First-principles data

1. amorphous SiO2 with 4.1 OH per nm², band of the symmetric C-H stretch of CH3 bonded to Si (2 modes per cell) at the reacting site before the step O-H* + O-SiMe2(NMe2)* → (O)2SiMe2* + HNMe2 (earlier: SiMe2(NMe2)2 binds at O-H and loses NMe2 as HNMe2), 1.5 nm² cell: rev-vdW-DF2 (remark: one small patch, and a learned potential made the glass) mean internuclear distance r of the bonds taking part in the stretch 1.103 Å